First-principles data

Formula & Space group & System & Functional & Work function Φ [eV] \\
\hline
Ti$_2$MoFe(210) surface & Fm$\bar{3}$m & - & DFT (r2SCAN) & 3.91 \\
HfFeAs(101) surface & Pnma & - & DFT (r2SCAN) & 3.64 \\
Eu2Pd3Ag14 & R-3m & (10-10) surface & DFT (r2SCAN) & 3.84 \\
Ac$_3$Pb$_4$(114) surface & Cmcm & - & r2SCAN+rVV10 & 3.40 \\
Sc$_7$Pd$_{40}$BeSn$_8$(001) surface & I4/mmm & - & DFT (r2SCAN) & 4.66 \\
Th$_3$Pd$_2$Ge$_4$(310) surface & C2/m & - & DFT (r2SCAN) & 3.60 \\
zirconium diphosphide(112) surface & I4/mcm & - & DFT (r2SCAN) & 4.39 \\
Zr$_3$Ta$_8$C$_7$(113) surface & C2/m & - & DFT (r2SCAN) & 3.91 \\
perovskite-type YRh3B & Pm-3m & (110) surface & DFT (PBEsol) & 4.16 \\
NiRhAl$_2$(111) surface & Fm$\bar{3}$m & spin-unpolarized & r2SCAN+rVV10 & 4.55 \\
Th$_2$Rh$_{12}$As$_7$(3$\bar{2}$$\bar{1}$1) surface & P$\bar{3}$ & - & DFT (r2SCAN) & 4.35 \\
InZr$_3$N$_2$(10$\bar{1}$2) surface & P6$_3$/mmc & - & DFT (r2SCAN) & 3.26 \\
CsLaAu$_2$Bi$_2$(0001) surface & P6$_3$/mmc & - & DFT (r2SCAN) & 1.11 \\
Ta2Os5Ga2 & Cmcm & (100) surface & DFT (r2SCAN) & 4.72 \\
CaLuSi$_2$(001) surface & P2$_1$/m & - & DFT (r2SCAN) & 2.92 \\
Cu$_{12}$Al(310) surface & Im$\bar{3}$ & - & DFT (r2SCAN) & 4.74 \\
Ta$_4$Rh$_3$(10$\bar{1}$3) surface & P6/mmm & - & DFT (r2SCAN) & 4.20 \\
FeSi-type PtGa(210) surface & - & - & DFT (r2SCAN) & 4.80 \\
HfPt$_5$Si(001) surface & P4/mmm & - & DFT (r2SCAN) & 5.24 \\
VW(001) surface & Imma & - & DFT (r2SCAN) & 4.90 \\
Sm4RhSn4 & C2/m & (10-1) surface & DFT (PBEsol) & 3.27 \\
L10 PtHg(111) surface & - & - & DFT (r2SCAN) & 4.49 \\
Sc$_2$GeN(21$\bar{3}$0) surface & P6$_3$/mmc & - & DFT (r2SCAN) & 2.90 \\
LiPdAl$_2$(331) surface & Fm$\bar{3}$m & - & DFT (r2SCAN) & 3.70 \\